The (100) surface plane of AlGa₂N₂P in Imm2 (slab thickness = 6.8 Å) was studied in PBEsol+D3(BJ), where its ionization potential (IP) equals 5.5 eV.
HfSn₂SiO₆ in R3 was studied in rMS-RPBEl, where its conduction-band effective mass equals 1.02 m₀.
Hg at the Cu position (Hg_Cu) in Zn₂Cu₂Sr₃As₄ in P3̄m1 (site fraction 1/6) was studied in DFT (PBEsol), where its density of states N(E) averaged over approximately E_F ± 0.4 eV equals 0.197 states/eV per atom.
Within DFT (r2SCAN), the (100) surface plane of V₃Sc₂O₈ in C2/m (slab thickness = 14.9 Å) is found to have a mean NN distance of 1.949 Å, a separation of the film's two opposite outermost atomic planes of 13.58 Å and a minimum nearest-neighbour distance of 1.884 Å.
Si at the O position (Si_O) (site 3 of 3) in double perovskite TiLa₂MgO₆ (site fraction 1/24) was studied in DFT (r2SCAN), where its computed width of the largest electronic gap close to E_F equals 1.743 eV and its computed occupied-unoccupied gap equals 1.063 eV.
Within DFT (r2SCAN), Zr substituting for Sc in Sc2CuAl in P4/mmm (6.25% Zr) is found to have a density of states N(E) averaged over approximately E_F ± 0.4 eV of 0.639 states/eV per atom.
Within DFT (PBEsol), the (010) surface plane of barium metavanadate (BaV₂O₆) in C2/m (slab thickness = 7.5 Å) is found to have an electron affinity χ of 3.7 eV.
Within DFT (PBEsol), the (010) surface plane of Ag₃Ni₂PtO₆ in C2/m (slab thickness = 9.0 Å) is found to have a surface energy σ of 0.9 J m⁻².
Within DFT (PBEsol), the (110) surface plane of PdV in Pnma (slab thickness = 3.9 Å) is found to have a surface energy σ of 2.2 J m⁻².
V₂NbTaLi₄S₈ in Imm2 was studied in MACE-MPA-0 (machine-learned potential), where its modulus of rigidity (Hill average) equals 41.86 GPa, its modulus of elasticity (Hill average) equals 103.0 GPa, its max. Γ phonon freq. (computed cell) equals 361.8 cm^-1, its enthalpy of mixing ΔH_mix from the P6̄m2 end members Li₂NbVS₄ and Li₂TaVS₄ equals 0.090 meV/atom, its Hill-averaged Poisson ratio equals 0.231 and its v_L (polycrystal) equals 5.228 km/s.
Within r2SCAN+D4, ZnCdTe₂ in R3m is found to have a computed width of the largest electronic gap close to E_F of 1.260 eV and a computed occupied-unoccupied gap of 1.260 eV.
VAg₂BaS₄ in I222 was studied in AM05, where its density of states N(E) averaged over approximately E_F ± 0.4 eV equals 0.333 states/eV per atom, its electron spin polarization in an energy window around E_F equals 87.66 % and its largest local spin magnetic moment μ_spin equals 0.976 μ_B.